Simulation summary

r2SCAN run on K2SeS2 in P21 finished: formation energy = -0.94 eV/atom
r2SCAN run on RbNaCu6S4 in P-1 finished: net magnetization = 0.00 μB/atom